formula	case	method	remark	intrinsic coercive field from the path's steepest slope (forward) [MV/cm]	intrinsic coercive field from the path's steepest slope (backward) [MV/cm]
polar Pca2₁ phase of ZrO2 with 12.5 cat.% V and N on 6.25% of anion sites	0 GPa, one Zr28V4O60N4 quasirandom supercell, spatially uniform +P to −P switching, tetragonal pathway	r2SCAN meta-GGA	the same calculation in r2SCAN+rVV10 missed its lab check; the polar phase is strongly distorted; a more distorted form of the stress-free polar phase is lower; real films switch at far lower fields	25.4	14.7
Li-Hf co-doped wurtzite GaN with 8.33% Li and 16.7% Hf on the cation sites	zero stress, single Ga36Hf8Li4N48 SQS, homogeneous polarization switching via the nonpolar h-BN-like phase	r2SCAN+rVV10	this method missed its lab check; real films switch at far lower fields	22.6	24.3